First-principles data

CrNbF₆ in P1̄
functional: r2SCAN+U
phonon free energy at 50 K: 50 meV per atom
phonon free energy at 100 K: 47 meV per atom
phonon free energy at 200 K: 33 meV per atom
phonon free energy at 298 K: 10 meV per atom
phonon free energy at 600 K: -100 meV per atom
phonon free energy at 1000 K: -304 meV per atom